{"compound": "Cs₅SnAs₂P", "space_group": "P2₁/c, monoclinic", "method": "Boltzmann equation in r2SCAN+rVV10", "ratio of coherence conductivity κc to total lattice thermal conductivity κL at 300 K (BTE with the r2SCAN functional) [%]": 39.99, "highest-to-lowest directional ratio of lattice thermal conductivity κl at 300 K obtained by solving the BTE with r2SCAN force constants": 1.09, "300 K lattice thermal conductivity (LTC) in the lowest-κ direction from r2SCAN Boltzmann transport calculations [W/m-K]": 0.32, "mean phonon Γ/ω at 300 K (r2SCAN BTE) [%]": 4.64, "average lattice thermal conductivity at 300 K (r2SCAN+rVV10) [W/m-K]": 0.33}
{"compound": "gadolinium aluminate perovskite", "method": "Boltzmann equation in r2SCAN", "ratio of coherence conductivity κc to total lattice thermal conductivity κL at 300 K (BTE with the r2SCAN functional) [%]": 6.55, "mean relative phonon linewidth at 300 K (r2SCAN) [%]": 1.8}